DFT results

## Ru2CoNi2Al5 (P4/mmm), (110) surface plane, 6.2 Å thick film
hybrid DFT (HSE06) results
electron work function: 4.88 eV

## Sn3Ge4C (P3m1), (11-20) surface plane, 10.1 Å thick film
r²SCAN+rVV10 results
electron work function: 4.72 eV

## Nb7Ru (I4/mmm), (100) surface plane, 4.6 Å thick film
DFT (PBEsol) results
electron work function: 4.44 eV

## Hf2ZrIn3 (Cmmm), (010) surface plane, 19.7 Å thick film
DFT (PBEsol) results
electron work function: 3.96 eV

## CaMn2NP (Cmcm), (100) surface plane, 3.6 Å thick film
DFT (r2SCAN) results
electron work function: 3.19 eV

## ZrCu2Zn (Fm-3m), (110) surface plane, 6.5 Å thick film
MS1 results
electron work function: 3.92 eV

## BaPt2Al2 (P4/nmm), (100) surface plane, 8.9 Å thick film
DFT (r2SCAN) results
electron work function: 3.28 eV

## PdBiTe (P213), (001) surface, 10.0 Å film
DFT (r2SCAN) results
electron work function: 4.42 eV

## Ru4RhAl5, film with its surfaces parallel to the (110) planes, film thickness ~9 Å, {310}-oriented with respect to the parent cubic axes, Ga in place of the outermost Al
DFT (PBEsol) results
electron work function: 4.36 eV

## BaZn2 (Imma), (110) surface plane, 10.5 Å thick film
DFT (r2SCAN) results
electron work function: 2.72 eV

## Ti2Nb2CN3 (P4mm), (110) surface plane, 4.3 Å thick film
r²SCAN+rVV10 results
electron work function: 3.06 eV

## Ta5W2 (R-3m), (0001) surface, 6.5 Å film
HISS results
electron work function: 3.64 eV

## Cs2WBr6 (Fm-3m), (111) surface plane, 12.2 Å thick film
DFT (PBEsol) results
electron work function: 4.04 eV

## Ca6Mg2O (Fm-3m), (111) surface plane, 17.5 Å thick film
mBEEF results
electron work function: 3.48 eV

## Ti6Bi2P (P-62m), (10-10) surface plane, 18.8 Å thick film
HSEsol+SOC results
electron work function: 3.98 eV

## Ca2Pd6Si (R-3m), (0001) surface, 10.1 Å film
DFT (r2SCAN) results
electron work function: 4.48 eV

## CoSn4 (I41/acd), (110) surface plane, 4.3 Å thick film
hybrid DFT (HSE06) results
electron work function: 4.45 eV

## WCo3 (I4/mmm), (100) surface, 7.1 Å film
DFT (PBEsol) results
electron work function: 4.91 eV

## Y3Sc7 (C2/m), (010) surface plane, 4.7 Å thick film
DFT (PBEsol) results
electron work function: 2.86 eV

## Fe5Co3PdNi (P4mm), (110) surface plane, 3.8 Å thick film
hybrid DFT (HSE06) results
electron work function: 4.69 eV

## Hf3RhCo2Al3, film with its surfaces parallel to the (10-10) planes, film thickness ~12 Å, plane indexed on the ordered lattice, Zr replacing the outermost Hf atoms
DFT (r2SCAN) results
electron work function: 3.89 eV

## Sr5AgO6 (C2/m), (010) surface plane, 15.8 Å thick film
r²SCAN+D4 results
electron work function: 1.92 eV

## Y6Al2N (Fm-3m), (111) surface plane, 21.9 Å thick film
DFT (r2SCAN) results
electron work function: 3.55 eV

## Au4AgSn (C2/m), (010) surface plane, 13.2 Å thick film
r²SCAN+SOC results
electron work function: 4.83 eV

## Fe3Al (P63/mmc), (10-11) surface plane, 9.0 Å thick film
BLYP results
electron work function: 3.86 eV

## Ti4CO (I41md), (110) surface plane, 4.9 Å thick film
DFT (PBEsol) results
electron work function: 3.38 eV

## ZrNi2Al5 (I4/mmm), (100) surface plane, 10.0 Å thick film
hybrid DFT (HSE06) results
electron work function: 4.42 eV

## YNiAl3 (Pnma), (010) surface, 8.0 Å film
DFT (PBEsol) results
electron work function: 4.11 eV

## Hf2Ni3CuAl2 (P3m1), (11-20) surface plane, 4.1 Å thick film
r²SCAN+rVV10 results
electron work function: 4.44 eV

## YbTl3, film with its surfaces parallel to the (111) planes, thickness of about 8 Å, with substitution of the outermost Tl by Pb
MVS results
remark: doubtful
electron work function: 3.88 eV

## CaLa2Ag6 (P6/mmm), (10-10) surface plane, 21.4 Å thick film
hybrid DFT (HSE06) results
electron work function: 3.29 eV

## Sc8FeCu2 (C2/m), (110) surface, 13.4 Å film
DFT (r2SCAN) results
electron work function: 3.18 eV